Calculated properties

Task: estimate the r2SCAN+SOC result for electrons in the conduction band of hexagonal zinc indium sulfide (space group P$\bar{3}$m1) (remark: The undoped crystal's own electrons and holes change the coefficient by 10 μV/K or more up to 10¹⁸ per cm³ at 600 K and up to 10¹⁹ at 900 K, and the second set's often at heavier doping and lower temperature too. Those values hang on the gap, and on giving electrons and holes the same relaxation time. r2SCAN usually makes a gap too narrow. HSE06 gives these bands a gap of 1.00 eV).
Answer: Seebeck coefficient at 600 K (doping 1e+18 per cm³) -366 μV/K, Seebeck coefficient at 600 K (doping 1e+19 per cm³) -213 μV/K and Seebeck coefficient at 600 K (doping 1e+20 per cm³) -60 μV/K

Q: What does r2SCAN+SOC give for electrons in Rb3NaBe2F8 (space group P-3m1)?
A: The Seebeck coefficient at 600 K (doping 1e+18 per cm³) is -500 μV/K, the Seebeck coefficient at 600 K (doping 1e+19 per cm³) is -304 μV/K and the Seebeck coefficient at 600 K (doping 1e+20 per cm³) is -129 μV/K.

Task: estimate the r2SCAN+SOC result for holes in HgZnTe2 (space group Pmn21) (remark: The undoped crystal's own electrons and holes change the coefficient by 10 μV/K or more up to 10¹⁸ per cm³ at 600 K and up to 10¹⁹ at 900 K, and the second set's often at heavier doping and lower temperature too. Those values, of which some even have their sign reversed, hang on the gap, and on giving electrons and holes the same relaxation time. r2SCAN usually makes a gap too narrow. HSE06 gives these bands a gap of 0.69 eV).
Answer: Seebeck coefficient at 600 K (doping 1e+18 per cm³) 265 μV/K, Seebeck coefficient at 600 K (doping 1e+19 per cm³) 330 μV/K, Seebeck coefficient at 600 K (doping 1e+20 per cm³) 166 μV/K and Seebeck coefficient at 600 K (doping 1e+21 per cm³) 46 μV/K

Task: estimate the r2SCAN+SOC result for electrons in the conduction band of AgCd$_2$InSe$_4$ (space group I$\bar{4}$2m) (remark: The undoped crystal's own electrons and holes change the coefficient by 10 μV/K or more up to 10¹⁸ per cm³ at 900 K, and the second set's often at heavier doping and lower temperature too. Those values hang on the gap, and on giving electrons and holes the same relaxation time. r2SCAN usually makes a gap too narrow. HSE06 gives these bands a gap of 1.13 eV).
Answer: Seebeck coefficient at 600 K (doping 1e+18 per cm³) -278 μV/K and Seebeck coefficient at 600 K (doping 1e+19 per cm³) -117 μV/K

Q: What does HSE06+SOC give for electrons in In2GeSe (space group I-42d)?
A: The Seebeck coefficient at 600 K (doping 1e+18 per cm³) is -186 μV/K and the Seebeck coefficient at 600 K (doping 1e+19 per cm³) is -71 μV/K.

Task: estimate the r2SCAN+SOC result for p-type carriers in CuN$_7$P$_4$ (space group Pmn2$_1$).
Answer: Seebeck coefficient at 600 K (doping 1e+18 per cm³) 780 μV/K, Seebeck coefficient at 600 K (doping 1e+19 per cm³) 582 μV/K, Seebeck coefficient at 600 K (doping 1e+20 per cm³) 383 μV/K and Seebeck coefficient at 600 K (doping 1e+21 per cm³) 180 μV/K

Task: estimate the HSE06+SOC result for electrons in La2Zr2O5Se2 (space group I4/mmm).
Answer: Seebeck coefficient at 600 K (doping 1e+18 per cm³) -571 μV/K, Seebeck coefficient at 600 K (doping 1e+19 per cm³) -375 μV/K, Seebeck coefficient at 600 K (doping 1e+20 per cm³) -198 μV/K and Seebeck coefficient at 600 K (doping 1e+21 per cm³) -65 μV/K

Q: What does r2SCAN+SOC give for electrons in BaCa(CO3)2 (space group P321)?
A: The Seebeck coefficient at 600 K (doping 1e+18 per cm³) is -591 μV/K, the Seebeck coefficient at 600 K (doping 1e+19 per cm³) is -394 μV/K, the Seebeck coefficient at 600 K (doping 1e+20 per cm³) is -204 μV/K and the Seebeck coefficient at 600 K (doping 1e+21 per cm³) is -53 μV/K.

Task: estimate the HSE06+SOC result for electrons in MgCd2ZnO4 (space group Imma).
Answer: Seebeck coefficient at 600 K (doping 1e+18 per cm³) -390 μV/K, Seebeck coefficient at 600 K (doping 1e+19 per cm³) -201 μV/K and Seebeck coefficient at 600 K (doping 1e+20 per cm³) -64 μV/K

Task: estimate the r2SCAN+SOC result for p-type carriers in H$_5$La$_2$ (space group I4$_1$/amd) (remark: The undoped crystal's own electrons and holes change the coefficient by 10 μV/K or more up to 10²¹ per cm³ at 300 K, up to 10²¹ at 600 K and up to 10²¹ at 900 K, and the second set's often at heavier doping and lower temperature too. Those values, of which some even have their sign reversed, hang on the overlap, and on giving electrons and holes the same relaxation time. r2SCAN can close a real gap. HSE06 gives these bands no gap).
Answer: Seebeck coefficient at 600 K (doping 1e+18 per cm³) -12 μV/K, Seebeck coefficient at 600 K (doping 1e+19 per cm³) -12 μV/K, Seebeck coefficient at 600 K (doping 1e+20 per cm³) -11 μV/K and Seebeck coefficient at 600 K (doping 1e+21 per cm³) -6 μV/K

Task: estimate the HSE06+SOC result for p-type carriers in Mg$_2$MoO$_6$Zn (space group R3).
Answer: Seebeck coefficient at 600 K (doping 1e+18 per cm³) 763 μV/K, Seebeck coefficient at 600 K (doping 1e+19 per cm³) 565 μV/K, Seebeck coefficient at 600 K (doping 1e+20 per cm³) 367 μV/K and Seebeck coefficient at 600 K (doping 1e+21 per cm³) 176 μV/K

Q: What does r2SCAN+SOC give for electrons in the conduction band of La$_2$O$_4$SeSi (space group Pbcm) (remark: The electrons are so heavy that they may hop rather than move in bands, which the calculation assumes)?
A: The Seebeck coefficient at 600 K (doping 1e+18 per cm³) is -794 μV/K, the Seebeck coefficient at 600 K (doping 1e+19 per cm³) is -595 μV/K, the Seebeck coefficient at 600 K (doping 1e+20 per cm³) is -398 μV/K and the Seebeck coefficient at 600 K (doping 1e+21 per cm³) is -204 μV/K.